PBEsol run on LaScOSe2 [P4/nmm] finished: reflectance (589 nm) = 33.88 %, 589 nm refractive index = 3.695, optical extinction coefficient at a wavelength of 589 nm = 0.556, 193 nm refractive index = 1.997, optical extinction coefficient at a wavelength of 193 nm = 1.764
WC run on Fe-In compound FeIn [P6/mmm, #191], parallel spin alignment finished: net spin moment = 0.99 μB per atom